Simulation summary

revPBE+D3(BJ) gives Al2BiP [R-3m, #166] a mean atomic volume of 19.6 Å³/atom.
PET-OMAD-S (machine-learned potential) predicts that AlAs3In2 [P-3m1, #164] (remark: without LO-TO splitting) has an ω_max(Γ) of 207 cm^-1.
PBEsol predicts that HfO4Sn [F-43m, #216] has an average high-frequency dielectric constant of 2.293, a mean long-wavelength refractive index of 1.514 and a double refraction (n_e − n_o) of 0.000.
LDA predicts that ordered GaP0.5Sb0.5 [R-3m, #166] (at the lattice parameters of In2PSb) (remark: doubtful) has a DOS at the Fermi level of 0.548 states/eV per atom and a mean magnitude of the group velocity on the Fermi surface of 9.731 10⁵ m/s.
PBEsol predicts that a two-dimensional structure of Mo4SSeTe6 (remark: doubtful) has a workfunction of 4.77 eV.
PBEsol predicts that INaSiSr2 [P4mm, #99] ([100]–[001] shear strain: +6.75%) has a lowest optical phonon frequency at Γ (imaginary shown as negative) of 40.34 cm^-1.
PBEsol predicts that MnNiF4 [P4/nbm] has an E_form of -1.81 eV atom⁻¹.
PBEsol gives ordered Ta0.5Nb0.5Ru [P4mm, #99] (under 8 GPa pressure) a mean atomic volume of 15.1 Å³/atom.
PBEsol gives WMoN2 [P3m1] (+3.6% uniaxial strain along [11-20], other dimensions held) an electronic density of states near the Fermi level (within about 0.2 eV) of 0.361 states/eV per atom and an applied uniaxial stress (σ > 0 for tension) of 21.08 GPa.
MACE-MPA-0 (machine-learned potential) predicts that GeTiW [P-62m, #189] (biaxially strained by +1% in the (11-20) plane) has an E_strain of 2.694 meV per atom and a direction-averaged in-plane stress σ_ip (positive for tension) of 2.695 GPa.
r2SCAN predicts that MoPt2-type Pt2V (biaxially strained by +1.2% in the (100) plane) has an electronic density of states near the Fermi level (within about 0.2 eV) of 0.645 states/eV per atom, a mean magnitude of the group velocity on the Fermi surface of 5.024 10⁵ m/s, an E_strain of 6.626 meV per atom and a direction-averaged in-plane stress σ_ip (positive for tension) of 6.205 GPa.
PBE predicts that Co2FeNi [P4/mmm, #123] (+2% [100] uniaxial strain) has an electronic density of states near the Fermi level (within about 0.2 eV) of 0.927 states/eV per atom, a spin polarisation near the Fermi level of -48.73 % and a largest single-site spin moment (m_max) of 2.521 μB.
PBEsol predicts that In2Ge2O7 [Fd-3m] (at 6 GPa) has a directional harmonic mean hole mass ⟨1/m_h*⟩⁻¹ of 1.792 m_0.
PET-OMat-S (machine-learned potential) gives Ag3Cl4Cu [P-43m, #215] an E_form of -0.57 eV atom⁻¹.
PBEsol gives a two-dimensional structure of MoNbSe2Te2 (ε_biax = +3% in plane) (remark: doubtful) a workfunction of 4.92 eV.
rev-vdW-DF2 predicts that PbSiTi2 [P-6m2, #187] (at the lattice parameters of Ti2SiGe) has a theoretical energy band gap of 0.00 eV.
PBEsol predicts that Cu2FeSb2W [P4mm, #99] (uniaxial ε_[110] = +4.5%, ε_⊥ = 0) (remark: doubtful: the average over energy may be far from the value at the Fermi level itself, and can even change the other way) has an electronic density of states near the Fermi level (within about 0.4 eV) of 0.751 states/eV per atom.
PET-OMat-S (machine-learned potential) predicts that CdErYZn [F-43m, #216] has an E_form of -0.33 eV atom⁻¹.
HSE06@PBE gives GeO2 [I4/m] a theoretical energy band gap of 4.42 eV. In the lab, GeO2 (rutile, P42/mnm) shows a band gap of 4.68 eV.
LDA predicts that FeNi3 [R-3m, #166] (remark: doubtful: it includes the strain energy of another functional's geometry) has an E_form of 0.05 eV atom⁻¹.
PBE gives a two-dimensional structure of CrTe2 (+4% in-plane uniaxial strain perpendicular to the shortest lattice vector, other dimensions fixed) a net magnetic moment μ of 0.80 μ_B/atom.
GLLB-SC gives GeO4Zr [I41/a, #88] (+1.5% [001] uniaxial strain) (remark: doubtful) a directional harmonic mean hole mass ⟨1/m_h*⟩⁻¹ of 1.732 m_0.
PBE+D3(BJ) gives ReSSe [P-1, #2] a mean atomic volume of 19.0 Å³/atom.
PET-OMat-S (machine-learned potential) gives Mg2O6SiTi [R3, #146] (uniaxial ε_[11-20] = +2.4%, ε_⊥ = 0) an E_strain of 5.839 meV per atom and an applied uniaxial stress (σ > 0 for tension) of 7.914 GPa.
PW91 gives CSiSnTa [Pmm2, #25] (remark: doubtful) an electronic density of states near the Fermi level (within about 0.2 eV) of 0.629 states/eV per atom and a mean magnitude of the group velocity on the Fermi surface of 3.086 10⁵ m/s.
HSE06 gives Sr2Fe2O5 [P4/mmm] (spins ferromagnetic) a net magnetic moment μ of 0.89 μ_B/atom.
SCAN predicts that HfO6Pb2Ti [P4mm, #99] (remark: doubtful) has a conduction-band effective mass of 0.49 m_0.
PBEsol predicts that Pt2Se6Ti [P-3m1, #164] (remark: doubtful: it includes the strain energy of another functional's geometry) has an E_form of -0.63 eV atom⁻¹.
r2SCAN predicts that LaAgO2 [R-3m] (+2% uniaxial strain along [0001]) has a lowest optical phonon frequency at Γ (imaginary shown as negative) of 84.46 cm^-1.
PBEsol+D3(BJ) gives L12 Au3Cu (biaxially strained by +1.5% in the (001) plane, cell otherwise fixed) a mean magnitude of the group velocity on the Fermi surface of 8.979 10⁵ m/s, an E_strain of 7.991 meV per atom and a direction-averaged in-plane stress σ_ip (positive for tension) of 5.536 GPa.
PBE predicts that wolframite NiO4W (-1.2% [100] uniaxial strain) has a net magnetic moment μ of 0.33 μ_B/atom.
LDA gives C2SiTi [R3m, #160] an E_form of -0.07 eV atom⁻¹.